an antiparallel bilayer of MgBr2 on HfSe2 sliding from AbC AcB to AbC BaC stacking, sites lettered from the bottom, anions in capitals, strained to a common lattice / optB86b-vdW (remark: not checked against measurements) / in-plane lattice constant 3.763 angstrom / change in the potential step ΔV = V(vacuum above) − V(vacuum below) -49.2 mV / switchable P_2D (half the absolute change in vertical dipole per area) 0.218 pC/m
a bilayer of BiTeBr (Te-Bi-Br from the bottom) sliding from AbC AbC to AbC BcA stacking, sites lettered from the bottom, anions in capitals / DFT-LDA (remark: not checked against measurements) / lattice constant set equal to that of the freestanding monolayer 4.211 angstrom / change in the potential step ΔV = V(vacuum above) − V(vacuum below) 35.1 mV / switchable P_2D (half the absolute change in vertical dipole per area) 0.155 pC/m / interlayer sliding barrier out of the AbC AbC stacking 29.28 meV per unit cell / areal energy barrier to sliding, leaving the AbC AbC stacking configuration 1.906 meV/Å² / sliding barrier out of AbC BcA stacking 14.94 meV per unit cell
PtSSe over PtSe2 (S, Pt and Se planes from the bottom up) under AbC AbC-to-AbC BcA sliding, sites lettered from the bottom, anions in capitals, strained to a common lattice / r²SCAN+rVV10 (remark: not checked against measurements) / in-plane lattice constant 3.646 angstrom / biaxial strain in the PtSe2 layer -1.12 % / (a − a0)/a0 of the PtSSe (S-Pt-Se from the bottom) layer under biaxial strain 1.09 % / magnitude of the electrostatic potential drop across a lone PtSSe layer on this lattice 0.736 V / change in the potential step ΔV = V(vacuum above) − V(vacuum below) 79.1 mV / switchable P_2D (half the absolute change in vertical dipole per area) 0.350 pC/m
monolayer Ga2O3 in the α-In2Se3 structure, relaxed from a polar start, fourfold metal below and sixfold above / r²SCAN (remark: not checked against measurements) / in-plane lattice constant 3.045 angstrom / separation of the two outermost atomic planes 4.47 angstrom / vertical position of the middle anion relative to the mean of the two metal heights (positive up) 0.243 angstrom / P_2D (out of plane, positive upward) -25.12 pC/m / vacuum-to-vacuum electrostatic potential step (top minus bottom) -2.837 V
parallel CdCl2-on-SnSe2 bilayer undergoing a sliding-induced stacking transition from AbC AbC to AbC BcA, sites lettered from the bottom, anions in capitals, strained to a common lattice / r²SCAN+rVV10 (remark: not checked against measurements) / in-plane lattice constant 3.815 angstrom / biaxial strain in the SnSe2 layer -0.03 % / biaxial strain in the CdCl2 layer 0.06 % / change in the potential step ΔV = V(vacuum above) − V(vacuum below) -19.9 mV / switchable P_2D (half the absolute change in vertical dipole per area) 0.088 pC/m / interlayer binding energy in AbC AbC stacking 12.82 meV/Å²
a parallel bilayer of H-WTe2 on SnS2 sliding from AbC AbA to AbC BcB stacking, sites lettered from the bottom, anions in capitals, strained to a common lattice / DFT-LDA (remark: not checked against measurements) / in-plane lattice constant 3.540 angstrom
a bilayer of GaSe-type Ga2SSe (S-Ga-Ga-Se from the bottom) on HfS2 sliding from AbC AccA to AbC BaaB stacking, sites lettered from the bottom, anions in capitals, strained to a common lattice / optB86b-vdW (remark: not checked against measurements) / in-plane lattice constant 3.648 angstrom / change in the potential step ΔV = V(vacuum above) − V(vacuum below) -49.2 mV / switchable P_2D (half the absolute change in vertical dipole per area) 0.218 pC/m
antiparallel bilayer of GaSe-type InS on SnSe2 sliding from AbC AccA to AbC BaaB stacking, sites lettered from the bottom, anions in capitals, strained to a common lattice / DFT-LDA (remark: not checked against measurements) / in-plane lattice constant 3.788 angstrom / change in the potential step ΔV = V(vacuum above) − V(vacuum below) -68.7 mV / switchable P_2D (half the absolute change in vertical dipole per area) 0.304 pC/m / per-cell sliding energy barrier out of AbC AccA stacking 20.97 meV per unit cell / sliding barrier per area out of AbC AccA stacking 1.688 meV/Å² / interlayer sliding barrier for sliding away from AbC BaaB stacking 14.77 meV per unit cell
single quintuple layer of In2SSe2 in the α-In2Se3 type with Se-In-S-In-Se atomic sheets from the bottom, relaxed from a polar start, fourfold metal below and sixfold above / GGA-PBEsol (remark: not checked against measurements) / in-plane lattice constant 3.983 angstrom / separation of the two outermost atomic planes 6.55 angstrom / vertical position of the middle anion relative to the mean of the two metal heights (positive up) 0.415 angstrom / P_2D (out of plane, positive upward) -12.20 pC/m / vacuum-to-vacuum electrostatic potential step (top minus bottom) -1.378 V
SnSSe (Se-Sn-S from the bottom) on PtSe2 bilayer as its top layer slides from the AbC AcB into the AbC BaC stacking, sites lettered from the bottom, anions in capitals, strained to a common lattice / rev-vdW-DF2 (remark: not checked against measurements) / in-plane lattice constant 3.734 angstrom / change in the potential step ΔV = V(vacuum above) − V(vacuum below) -216.9 mV / switchable P_2D (half the absolute change in vertical dipole per area) 0.960 pC/m